CsAu3S2 (P-3m1) by SCAN → formation energy from the elements -0.6 eV/atom
rhombohedral TaWMoC2 (R3m, #160) by optB88-vdW (remark: doubtful: it includes the strain energy of another functional's geometry) → formation energy from the elements -0.2 eV/atom
monoclinic Ca6AsP2I3 (C2/m, #12) by DFT (PBEsol) → formation energy from the elements -1.5 eV/atom
hexagonal TiMoCu2 (P-6m2, #187) by SevenNet-0 (machine-learned potential) → formation energy from the elements 0.1 eV/atom
tetragonal TiH2 (titanium(II) hydride) (P42/mnm, #136) by PET-OMAD-S (machine-learned potential) (remark: doubtful: it relaxed to a cell whose proportions differ from the given one's by over 8%) → formation energy from the elements -0.4 eV/atom [expt.: TiH2 (cubic, Fm-3m): formation enthalpy -144 kJ/mol (298 K)]
orthorhombic ZrTiN (Pmn21, #31) by DFT (PBEsol) → formation energy from the elements -1.4 eV/atom
tetragonal Hf2ZrNbN4 (I-4m2, #119) by r2SCAN meta-GGA → formation energy from the elements -1.7 eV/atom
monoclinic B2NP (Cm, #8) by DFT-LDA → formation energy from the elements -0.6 eV/atom